{"compound": "Li₂BaCrO₄", "space_group": "#121", "system": "parallel spin alignment", "method": "MN15-L", "maximum atom-resolved spin moment [μ_B]": 2.146}
{"compound": "cubic CuZrF6", "space_group": "Fm-3m", "method": "HSE06+D3(BJ)", "remark": "doubtful: the run may have ended in a false, metastable or unconverged electronic or spin state", "maximum atom-resolved spin moment [μ_B]": 0.824}
{"compound": "monoclinic FeNbO₄", "space_group": "#13", "method": "hybrid DFT (HSE06)", "maximum atom-resolved spin moment [μ_B]": 4.236}
{"compound": "Ca₂MnI₆", "space_group": "#162", "system": "0.5 GPa", "method": "DFT (LDA)", "maximum atom-resolved spin moment [μ_B]": 4.169, "E_MCA (positive: easy axis, negative: easy plane) [meV per atom]": -0.011, "MAE density (easy axis if positive) [MJ/m³]": -0.051, "orbital part of the moment on the most strongly magnetic element [μ_B]": 0.042}
{"compound": "C6H23N3NiO7S", "space_group": "P-1", "method": "rVV10+U", "maximum atom-resolved spin moment [μ_B]": 1.753}
{"compound": "FePd₂Cu", "space_group": "#139", "system": "up-up-down-down spin configuration", "method": "DFT (LDA)", "maximum atom-resolved spin moment [μ_B]": 2.960, "ΔE vs. the FM-start solution [meV per Fe atom]": 82.03}
{"compound": "Li2NiO2", "space_group": "P-3m1", "system": "spins parallel", "method": "DFT-PBEsol", "maximum atom-resolved spin moment [μ_B]": 1.499}
{"compound": "ScVCr₂O₆", "space_group": "#146", "method": "MS-PBEl", "remark": "not the ground state", "maximum atom-resolved spin moment [μ_B]": 2.910}
{"compound": "CuFeBr₂I₂", "space_group": "#1", "system": "+2% biaxial strain parallel to (001)", "method": "PBEsol+U", "maximum atom-resolved spin moment [μ_B]": 3.974}
{"compound": "CuNb2O6", "space_group": "C2/m", "method": "hybrid DFT (HSE06)", "remark": "not the ground state", "maximum atom-resolved spin moment [μ_B]": 0.786}
{"compound": "W2VS4Te2", "space_group": "P3m1", "method": "HSE06+D3(BJ)", "maximum atom-resolved spin moment [μ_B]": 0.934}
{"compound": "CrPd₂O₆", "space_group": "#12", "system": "FM", "method": "rev-vdW-DF2", "maximum atom-resolved spin moment [μ_B]": 1.985}
{"compound": "Ag₂Cr₃NbS₈", "space_group": "#166", "system": "parallel spin alignment", "method": "DFT (LDA)", "maximum atom-resolved spin moment [μ_B]": 2.473}
{"compound": "RbVSiO₄", "space_group": "#33", "method": "DFT (r2SCAN)", "maximum atom-resolved spin moment [μ_B]": 1.820}
{"compound": "Mn₃C₄", "space_group": "#71", "method": "DFT-PBEsol", "remark": "doubtful", "maximum atom-resolved spin moment [μ_B]": 2.585}
{"compound": "TlCrF₆", "space_group": "#148", "method": "hybrid DFT (HSE06)", "maximum atom-resolved spin moment [μ_B]": 2.562}
{"compound": "SrBiFeNbO₆", "space_group": "#146", "system": "-2.25% biaxial strain parallel to (0001)", "method": "DFT-PBEsol", "maximum atom-resolved spin moment [μ_B]": 3.481, "strain-induced change in total energy [meV per atom]": 9.381, "average in-plane stress (σ_xx + σ_yy)/2 (tensile > 0) [GPa]": -5.212}
{"compound": "Cs₂FeSe₂O₆", "space_group": "#166", "method": "B3LYP", "maximum atom-resolved spin moment [μ_B]": 3.690}
{"compound": "Ca2In3MnS8", "space_group": "R-3m", "method": "hybrid DFT (HSE06)", "maximum atom-resolved spin moment [μ_B]": 4.189}
{"compound": "CrTi₂SiC₄", "space_group": "#156", "method": "WC", "maximum atom-resolved spin moment [μ_B]": 1.876}
{"compound": "Y₅Mo₂O₁₂", "space_group": "#12", "system": "under uniaxial strain of +1.5% in the [100] direction", "method": "DFT (r2SCAN)", "maximum atom-resolved spin moment [μ_B]": 0.338, "strain-induced change in total energy [meV per atom]": 2.032, "σ (uniaxial, tension positive) [GPa]": 3.478}
{"compound": "MnS", "space_group": "#136", "measured": "MnS (α, Fm-3m): ordered moment 5 μB (for Mn, 4.2 K)", "method": "r2SCANh", "maximum atom-resolved spin moment [μ_B]": 4.216}
{"compound": "MnAl₂TiO₆", "space_group": "#146", "system": "+0.5% biaxial strain parallel to (0001)", "method": "DFT (r2SCAN)", "remark": "not the ground state", "maximum atom-resolved spin moment [μ_B]": 4.228, "strain-induced change in total energy [meV per atom]": 0.735, "average in-plane stress (σ_xx + σ_yy)/2 (tensile > 0) [GPa]": 2.466}
{"compound": "BaSrCrSnO₆", "space_group": "#216", "system": "-1.5% biaxial strain parallel to (001)", "method": "MS0", "maximum atom-resolved spin moment [μ_B]": 1.875}